{"formula": "V5RhSi2", "sg": "P-4m2", "xc": "HISS", "density of states within about 0.4 eV of the Fermi energy [states/eV per atom]": 0.447}
{"formula": "tetragonal ordered GaP0.2As0.4Sb0.4", "sg": "I-4m2, no. 119", "xc": "r2SCAN", "unit-cell edge length a [Å]": 4.111, "lattice parameter c [Å]": 29.04}
{"formula": "Mg14YSn", "sg": "P-6m2", "case": "neutral Mg vacancy (next to 12 Mg), 32-atom cell", "xc": "PBEsol", "density of states within about 0.4 eV of the Fermi energy [states/eV per atom]": 0.548}
{"formula": "monoclinic Sc2Ga3AlN6(100) slab", "sg": "C2/m, no. 12", "case": "d_slab = 13.6 Å", "xc": "rev-vdW-DF2", "ionization potential (IP) [eV]": 4.48}
{"formula": "PtCu3", "sg": "Pm-3m", "case": "Cd substituting for Pt, 1 in 8", "xc": "HSE12s", "remark": "doubtful", "density of states within about 0.4 eV of the Fermi energy [states/eV per atom]": 0.180}
{"formula": "Ti2RhNiSb2", "sg": "R3m", "case": "neutral Ti vacancy (10-fold site), 24-atom cell, from the pure elements", "xc": "r2SCAN", "defect formation energy [eV]": -0.35}
{"formula": "CoNiCu2", "sg": "P-6m2", "case": "(11-20) surface, 7.4 Å film", "xc": "HISS", "remark": "doubtful", "WF [eV]": 4.25}
{"formula": "trigonal BaMgZn2Ga2(11-20) slab", "sg": "P-3m1, no. 164", "case": "d_slab = 8.8 Å", "xc": "rev-vdW-DF2", "density of states within about 0.2 eV of the Fermi energy [states/eV per atom]": 0.503}
{"formula": "tetragonal SrGaAlS4", "sg": "P4/nbm, no. 125", "xc": "PET-OMat-S (machine-learned potential)", "G_H [GPa]": 20.12, "isotropic Young's modulus in the Voigt–Reuss–Hill (VRH) scheme [GPa]": 50.32, "C11 [GPa]": 53.99, "C12 [GPa]": 20.33, "C13 [GPa]": 14.56, "C33 [GPa]": 104.6}
{"formula": "rhombohedral Sb2Se2Te", "sg": "R3m, no. 160", "xc": "PBE0", "calculated largest E_g near the Fermi energy [eV]": 1.105, "calculated E_gap (HOMO-LUMO) [eV]": 1.105}
{"formula": "hexagonal CaAuP(11-20) slab", "sg": "P63/mmc, no. 194", "case": "d_slab = 8.5 Å", "xc": "r2SCAN", "avg. NN distance r_NN [Å]": 2.568, "film thickness (nucleus to nucleus) [Å]": 6.766, "minimum atomic pair distance r_min [Å]": 2.361}
{"formula": "monoclinic Zn6S5Se", "sg": "C2, no. 5", "xc": "LDA", "remark": "doubtful: it includes the strain energy of another functional's geometry", "formation enthalpy [eV per atom]": -0.88}